Q: What does OFR2 give for Sn substituting for Ir in TiIrSi in Pnma (1 in 8) (remark: doubtful: it includes the strain energy of another functional's geometry)?
A: The substitution energy is 3.2 eV.

Q: What does DFT-PBEsol give for Bi<sub>Se</sub> (site 2 of 3) in Cd<sub>2</sub>Zn<sub>4</sub>S<sub>3</sub>Se<sub>3</sub> in Pmm2 (1 in 6) (remark: doubtful)?
A: The substitution energy is 2.7 eV.